Simulation summary

transition-state theory with Eckart tunneling on ωB97M-V//ωB97X-D3(BJ) run on gas-phase abstraction Pt(MeCp)(CH3)3 + NH2 → Pt(MeCp)(CH2)(CH3)2 + NH3 (remark: not checked against measurements) finished: log10 of the rate constant in cm³ molecule⁻¹ s⁻¹ (100 °C, high-pressure limit) = -16.6, log10 of the rate constant in cm³ molecule⁻¹ s⁻¹ (200 °C, high-pressure limit) = -16.1, log10 of the rate constant in cm³ molecule⁻¹ s⁻¹ (300 °C, high-pressure limit) = -15.7, log10 of the rate constant in cm³ molecule⁻¹ s⁻¹ (400 °C, high-pressure limit) = -15.4
r²SCAN run on a-InGaZnO4 model prepared by cooling at 3 K/ps, O atom (bonded to 1 In, 1 Ga and 2 Zn; 2.75 Å from the defect) at an O vacancy holding one H (charge +1; as H on metal; the missing O was bonded to 1 In, 1 Ga and 2 Zn; nearest metals Zn at 1.8 Å, In at 2.2 Å, Zn at 2.3 Å, Zn at 3.0 Å and Ga at 3.1 Å) (remark: not checked against measurements; a learned potential made the glass; without the cell's charged background, about 0.2 eV higher per unit of positive charge; with the core hole its sign may differ) finished: initial-state O 1s binding-energy shift (relative to its element's mean in the defect-free film) = 0.40 eV, initial-state O 1s binding-energy shift (relative to the same atom without the defect) = 0.09 eV
r²SCAN+rVV10 run on LaF3(0001), reaction La* + 3 F* + 3 CH4(g) → La vacancy + La(CH3)3(g) + 3 HF(g) at a top La atom (originally bonded to 9 F), 1.33 nm² slab cell (remark: this method missed its lab check on which materials etch) finished: overall reaction energy per atom removed = 14.88 eV
B2GP-PLYP-D3(BJ)//ωB97X-D3(BJ) run on gas-phase ion-pair formation e⁻ + AlCl(OiPr) → Al(OiPr)⁺ + Cl⁻ + e⁻ (remark: not checked against measurements) finished: thermochemical threshold energy at 0 K = 7.91 eV
PBEsol ΔSCF on r²SCAN+rVV10 geometries run on bare NiAl(110), surface Al atom (bonded to 6 Ni and 4 Al, and to O of the adsorbate; level with the adsorbate-free surface's top heavy atom; one of 2 alike) beside intact adsorbed OH, coverage 1.08 per nm² (remark: its lab check passed, but had no case like this; its calibration, in a metal, may not carry over) finished: core-level Al 2p3/2 binding energy (from the Fermi level, calibrated to one measured line) = 72.92 eV
r²SCAN (VASP) run on Al in Fm-3m, cubic, Be_Al at the (111) intrinsic stacking fault finished: Bader charge of Be (on the site nearest the fault plane) = 0.3 e, shortest Be-Al distance (on the site nearest the fault plane) = 2.740 Å, displacement of Be off its site (on the site nearest the fault plane) = 0.04 Å, Bader charge of Be (far from the fault) = 0.4 e, shortest Be-Al distance (far from the fault) = 2.768 Å, displacement of Be off its site (far from the fault) = 0.00 Å
CCSD(T)//PBE0-D3(BJ) run on gas-phase reaction GeCl4(OMe2) → GeCl4 + Me2O (remark: not checked against measurements; a ligand is only loosely held) finished: bond dissociation enthalpy at 298 K = 14.6 kJ/mol
r²SCAN + Boltzmann transport with a constant relaxation time run on LuPd2Ge in Pnma, orthorhombic, structure relaxed with r2SCAN, axes chosen so that a > b > c (remark: this method missed its lab check on Hall coefficients for a constant mean free path) finished: ordinary weak-field Hall coefficient at 295 K (negative if electron-like) (field along a) = -11.6 ×10⁻¹⁰ m³/C, ordinary weak-field Hall coefficient at 295 K (negative if electron-like) (field along b) = -4.84 ×10⁻¹⁰ m³/C, ordinary weak-field Hall coefficient at 295 K (negative if electron-like) (field along c) = -7.60 ×10⁻¹⁰ m³/C, ordinary weak-field Hall coefficient at 295 K (negative if electron-like) (averaged over directions) = -8.00 ×10⁻¹⁰ m³/C
r²SCAN+rVV10 + transition-state theory with a kT/h prefactor run on an O vacancy near the interface of amorphous La2O3 on amorphous SiO2, 1.8 Å into the amorphous La2O3 from interface 1, total charge 0, reaction: the O vacancy + H2 → 2 H on its cations (remark: one path at one site in one model; a lower spin state wasn't relaxed; not checked against measurements) finished: log10 of the zero-point-corrected forward rate per second (at 125 °C) = 10.8, log10 of the zero-point-corrected forward rate per second (at 400 °C) = 11.9
ωB97M-V//ωB97X-D3(BJ) run on gas-phase dissociation AsH(iPr)⁺ (rearranged) → As(iPr)⁺ + H (remark: not checked against measurements) finished: dissociation energy at 0 K = 3.03 eV
r²SCAN run on amorphous multicomponent oxide with In, Ga and Zn cations in a mole ratio of 5:1:6, Zn atom (bonded to 4 O; 3.82 Å from the defect) at interstitial H (charge -1; as H on metal; nearest metals Zn at 1.6 Å, In at 2.0 Å, Zn at 3.0 Å, Ga at 3.1 Å and Zn at 3.2 Å) (remark: not checked against measurements; a learned potential made the glass; usually not the lowest form at this charge; without the cell's charged background, about 0.2 eV higher per unit of positive charge; with the core hole its sign may differ) finished: initial-state Zn 1s binding-energy shift (relative to its element's mean in the defect-free film) = -0.11 eV, initial-state Zn 1s binding-energy shift (relative to the same atom without the defect) = 0.04 eV
r²SCAN+rVV10//rev-vdW-DF2 run on CH(ads) on CoAl(110), mixed Al–Co termination, slab cell with a surface area of 0.91 nm² (remark: not checked against measurements; the program warned about an electronic state; the slab's lower magnetic state isn't used) finished: mean formation energy per adsorbate (6.6 per nm², against CH4(g) and H2(g)) = 1.03 eV, mean formation energy per adsorbate (8.8 per nm², against CH4(g) and H2(g)) = 1.22 eV, mean formation energy per adsorbate (11.0 per nm², against CH4(g) and H2(g)) = 1.61 eV
rev-vdW-DF2 run on TiAl2 in I4_1/amd, tetragonal finished: formation energy = -0.44 eV/atom
r²SCAN+rVV10 run on single Mo adatom on Cu(111) with Ag in a quarter of its top layer (remark: not checked against measurements; the added element's arrangement is assumed) finished: hopping diffusion barrier in the easiest direction = 0.345 eV
RPBE//rev-vdW-DF2 run on the reaction Ti(N(CH3)2)N* + H* → TiN* + HN(CH3)2* on N/Ti-terminated TiN(100) (remark: this method puts whole depositions too far uphill) finished: reaction energy (each species adsorbed separately) = 0.54 eV
PBEsol on rescaled r²SCAN geometries (VASP) run on Al3Sc in Pm-3m, cubic, Mg solute atom at an Sc lattice site, coherent TB on (111),, mirror-related twin domains (remark: not checked against measurements) finished: segregation energy (on the site nearest the fault plane, negative if bound) = -0.105 eV